Calculated properties

When RbNa$_{2}$CuSe$_{2}$ (I4mm) is calculated with DFT-r2SCAN (remark: doubtful), the directional harmonic mean hole mass ⟨1/m$_{h}$*⟩⁻¹ is 1.383 mₑ. When NaLaTe$_{2}$ (R-3m) is calculated with r2SCAN+D3(BJ), the directional harmonic mean hole mass ⟨1/m$_{h}$*⟩⁻¹ is 0.888 mₑ. When Ca$_{4}$N$_{2}$HCl (R-3m) is calculated with DFT-PBEsol (remark: doubtful), the directional harmonic mean hole mass ⟨1/m$_{h}$*⟩⁻¹ is 2.717 mₑ. We ran DFT (LDA) on Sc2ZnGeO6 (R3) and found that its directional harmonic mean hole mass ⟨1/m$_{h}$*⟩⁻¹ is 1.500 mₑ.